B2GP-PLYP-D3(BJ)//ωB97X-D3(BJ) run on gas-phase electron-impact dissociative ionization FeBr2(CO)4 + e⁻ → CO⁺ + FeBr2(CO)3 + 2e⁻ (remark: not checked against measurements; a ground state's spin is unsure) finished: 0 K thermochemical limit for the reaction = 15.20 eV
ωB97M-V//ωB97X-D3(BJ) run on appearance of H⁺ from gaseous WH2Cl2 under electron impact (co-products: WHCl2 + 2 e⁻) (remark: not checked against measurements) finished: 0 K thermochemical limit for the reaction = 16.37 eV
ωB97M-V//ωB97X-D3(BJ) run on the gas-phase ion-pair formation e⁻ + ZnH(tBu) → ZnH⁻ + tBu⁺ + e⁻ (remark: not checked against measurements; unsure, as CCSD(T) disagrees) finished: 0 K thermochemical limit for the reaction = 8.31 eV
r2SCAN-D4//ωB97X-D3(BJ) run on gas-phase dissociative electron attachment e⁻ + GaH3(NMe3) → GaH2(NMe3)⁻ + H (remark: not checked against measurements) finished: 0 K thermochemical limit for the reaction = 3.01 eV
r2SCAN-D4//ωB97X-D3(BJ) run on gas-phase dissociative electron attachment e⁻ + SnMe4 → SnMe3 + CH3⁻ (remark: not checked against measurements) finished: 0 K thermochemical limit for the reaction = 2.83 eV
r2SCAN-D4//ωB97X-D3(BJ) run on the gas-phase ion-pair formation e⁻ + SnF3(NH2) → SnF2(NH2)⁺ + F⁻ + e⁻ (remark: not checked against measurements; a structure keeps a stray imaginary mode) finished: 0 K thermochemical limit for the reaction = 10.17 eV
r2SCAN-D4//ωB97X-D3(BJ) run on the gas-phase dissociative ionization e⁻ + AlCl2(SMe) → AlCl(SMe)⁺ + Cl + 2 e⁻ (remark: not checked against measurements) finished: 0 K thermochemical limit for the reaction = 12.27 eV
PBE0-D3(BJ)//ωB97X-D3(BJ) run on the gas-phase dissociative electron attachment e⁻ + RhMeF → RhMe⁻ + F (remark: not checked against measurements) finished: 0 K thermochemical limit for the reaction = 2.93 eV
CCSD(T)//ωB97X-D3(BJ) run on the gas-phase dissociative electron attachment e⁻ + TiF → Ti⁻ + F (remark: not checked against measurements) finished: 0 K thermochemical limit for the reaction = 5.80 eV
r2SCAN-D4//ωB97X-D3(BJ) run on gas-phase dissociative electron attachment e⁻ + InMeCl → InMe⁻ + Cl (remark: not checked against measurements) finished: 0 K thermochemical limit for the reaction = 2.69 eV
r2SCAN-D4//ωB97X-D3(BJ) run on the gas-phase dissociative ionization e⁻ + Y(vinyl)Cl2 → Y(vinyl)Cl + Cl⁺ + 2 e⁻ (remark: not checked against measurements) finished: 0 K thermochemical limit for the reaction = 18.41 eV
PBE0-D3(BJ)//ωB97X-D3(BJ) run on the gas-phase dissociative electron attachment e⁻ + AlCl2(PH3) → AlCl(PH3)⁻ + Cl (remark: not checked against measurements) finished: 0 K thermochemical limit for the reaction = 3.16 eV
ωB97M-V//ωB97X-D3(BJ) run on gas-phase dissociative ionization e⁻ + MoF5(SMe) → MoF4(SMe)⁺ + F + 2 e⁻ (remark: not checked against measurements) finished: 0 K thermochemical limit for the reaction = 12.29 eV
B2GP-PLYP-D3(BJ)//ωB97X-D3(BJ) run on electron-attachment-induced cleavage of vapor-phase PH2Cl into neutral PH2 and the atomic chlorine anion (remark: not checked against measurements) finished: 0 K thermochemical limit for the reaction = -0.29 eV
B2GP-PLYP-D3(BJ)//ωB97X-D3(BJ) run on the gas-phase dissociative electron attachment e⁻ + NBr2 → NBr⁻ (as loosely held pieces) + Br (remark: not checked against measurements) finished: 0 K thermochemical limit for the reaction = 0.23 eV
PBE0-D3(BJ)//ωB97X-D3(BJ) run on the gas-phase ion-pair formation e⁻ + SiCl2(NH3) → SiCl2⁻ + NH3⁺ + e⁻ (remark: not checked against measurements) finished: 0 K thermochemical limit for the reaction = 9.65 eV
r2SCAN-D4//ωB97X-D3(BJ) run on gas-phase dissociative ionization e⁻ + SnMe2(NH2) → SnMe2⁺ + NH2 + 2 e⁻ (remark: not checked against measurements) finished: 0 K thermochemical limit for the reaction = 9.70 eV
r2SCAN-D4//ωB97X-D3(BJ) run on the gas-phase dissociative ionization e⁻ + GeMeF → GeMe⁺ + F + 2 e⁻ (remark: not checked against measurements) finished: 0 K thermochemical limit for the reaction = 12.56 eV
CCSD(T)//ωB97X-D3(BJ) run on gas-phase dissociative electron attachment e⁻ + PhNO2 → Ph⁻ + NO2, parent molecule: nitrobenzene (remark: not checked against measurements) finished: 0 K thermochemical limit for the reaction = 2.03 eV
PBE0-D3(BJ)//ωB97X-D3(BJ) run on O atom elimination from RuOI2 upon gas-phase electron capture to leave the RuI2⁻ anion (remark: not checked against measurements; a ground state's spin is unsure) finished: 0 K thermochemical limit for the reaction = 1.42 eV
ωB97M-V//ωB97X-D3(BJ) run on electron-impact fragmentation of ZnCl(O2CH) gas into the cation Zn(O2CH)⁺ and the atomic anion Cl⁻ (remark: not checked against measurements) finished: 0 K thermochemical limit for the reaction = 9.08 eV
r2SCAN-D4//ωB97X-D3(BJ) run on the gas-phase dissociative ionization e⁻ + RhCp(N2) → RhCp + N2⁺ + 2 e⁻ (remark: not checked against measurements; a ground state's spin is unsure) finished: 0 K thermochemical limit for the reaction = 16.77 eV
PBE0-D3(BJ)//ωB97X-D3(BJ) run on gas-phase dissociative electron attachment e⁻ + Cu(acac)(N2) → Cu(N2)⁻ + acac, acac: acetylacetonato (remark: not checked against measurements) finished: 0 K thermochemical limit for the reaction = 2.94 eV
B2GP-PLYP-D3(BJ)//ωB97X-D3(BJ) run on the gas-phase dissociative ionization e⁻ + SiHFI → SiHF⁺ + I + 2 e⁻ (remark: not checked against measurements) finished: 0 K thermochemical limit for the reaction = 11.28 eV